{"formula": "In4N3Cl3", "sg": "Cm", "case": "(010) surface, 7.6 Å film", "xc": "r²SCAN+rVV10", "remark": "doubtful: it includes the strain energy of another functional's geometry", "surface energy per unit area [J/m^2]": 0.5}